Computed values

According to r2SCAN+SOC, a (110) slab of NbTi [P4/mmm, #123] (9.7 Å thick film) has a surface energy of 2.15 J/m².

At the WC level, a Te substitutional on Cl in AgCl2Li [P-4m2, #115] (substituted fraction x = 1/16) shows a calculated widest gap near the Fermi level of 1.673 eV and a calculated gap between filled and empty levels of 0.293 eV.

According to PBEsol, a Tl substitutional on Cd in ordered Mg0.75Cd0.25S [P-43m, #215] (substituted fraction x = 1/8) (remark: doubtful: the moment doesn't fit the electron count, so bands are partly filled on this k-mesh) has a calculated widest gap near the Fermi level of 1.643 eV and a calculated gap between filled and empty levels of 0.000 eV.

At the SevenNet-0 (machine-learned potential) level, a (11-20) slab of ordered CdS0.2Te0.8 [R3m, #160] (4.5 Å thick film) shows a surface energy of 0.12 J/m².

According to r2SCAN, Si substituting for P (next to 2 Nb and 4 Ta) in TaNbAsP [P1] (1 in 12) has a calculated gap between filled and empty levels of 0.000 eV.

According to PET-MAD-S 1.6 (machine-learned potential), a Si substitutional on C (next to 1 Al and 3 W) in AlC2W [P3m1, #156] (substituted fraction x = 1/18) has a substitution energy of 2.34 eV.

According to LDA, a Br substitutional on S (3-fold site) in SSb2Te2 [Cm, #8] (substituted fraction x = 1/6) (remark: doubtful: it includes the strain energy of another functional's geometry) has a substitution energy of -0.42 eV.

At the r2SCAN level, a (11-20) slab of ordered Mg2PdGa0.5Al0.5 [P-6m2, #187] (10.9 Å thick film) shows a density of states within about 0.2 eV of the Fermi level of 0.489 states/eV per atom.